Computed values

## Ga4SnSb2Se [I-42m]
HSE06 results
calculated electronic band gap: 0.58 eV